formula; symmetry; expt.; theory; cohesive energy with spin-orbit coupling [eV/atom]
triclinic CuWO4; P-1; -; r²SCAN; 5.60
La3CrWO6S3; P63/m; -; r²SCAN; 6.28
monoclinic Mg2TaN3; C2/m; -; r²SCAN; 5.54
tetragonal ordered Hf0.25Zr0.75O2; I-42m; -; r²SCAN; 7.52
monoclinic platinum pyrophosphate (PtP2O7); P2_1/c; -; r²SCAN; 4.96
Lu2WO6; P2/c; -; r²SCAN; 6.94
HfSiO4; I41/amd; -; r²SCAN; 7.12
Cu2WO4; P-1; -; r²SCAN; 5.30
monoclinic tungsten trioxide (WO3); P2_1/c; WO3 (triclinic, P-1): cohesive energy 6.3084 eV per atom (0 K); r²SCAN; 6.33
orthorhombic scandium tungstate; -; -; r²SCAN; 6.60
orthorhombic lanthanum tantalum oxynitride (LaTaON2); Fmmm; -; r²SCAN; 6.96
Y3TaO7; C2221; -; r²SCAN; 7.32
triclinic ordered Hf0.25Ti0.75O2; P-1; -; r²SCAN; 6.95
rhombohedral CuPt3O8; R-3m; -; r²SCAN+rVV10; 4.20
rhombohedral Mg3IrO6; R-3; -; r²SCAN; 4.93
monoclinic NaTaOCl4; C2; -; r²SCAN+rVV10; 4.51